compound & symmetry & functional & contrast of the mask's dense lines [%] & mask's difference in best focus between two pitches [nm] \\
\hline
tetragonal TaWB₂ & I4₁md & Meep, on r²SCAN & 95.0 & 5.7 \\
orthorhombic Ta₂BN & Cmcm & Meep, on r²SCAN & 97.9 & 5.5 \\
rhombohedral Mn₄GeSi₃ & R3 & Meep, on r²SCAN & 95.3 & 4.7 \\
orthorhombic LaRuB₄ & Pbam & Meep, on r²SCAN & 97.3 & 5.6 \\
Hf2RhPt & Cmcm & Meep, on r²SCAN & 92.9 & 7.3 \\
orthorhombic W₄Al₃B₄ & Immm & Meep, on r²SCAN+rVV10 & 95.2 & 4.8 \\
hexagonal Ta₇Rh₆B₈ & P6/m & Meep, on r²SCAN & 94.6 & 7.0 \\
trigonal HgTiSe₂ & P3̄m1 & Meep, on r²SCAN+rVV10 & 95.0 & 13.0 \\
cubic MgRhBi & F4̄3m & Meep, on r²SCAN+rVV10 & 96.4 & 5.1 \\
Co4PtGa5 & P4/mmm & Meep, on r²SCAN & 95.3 & 5.4 \\
hexagonal HgTaS₂ & P6̄m2 & Meep, on r²SCAN+rVV10 & 99.0 & 6.5 \\
B2 ruthenium monoaluminide & Pm3̄m & Meep, on r²SCAN & 99.9 & 15.8 \\
hexagonal aluminium diboride & P6/mmm & Meep, on r²SCAN & 96.3 & 4.7 \\
LaOs2B2 & Fddd & Meep, on r²SCAN & 97.4 & 5.8 \\
hexagonal TaMoAs₂ & P6̄m2 & Meep, on r²SCAN & 94.3 & 5.7 \\
tetragonal DyHg₇ & I4/mmm & Meep, on r²SCAN & 95.8 & 17.0 \\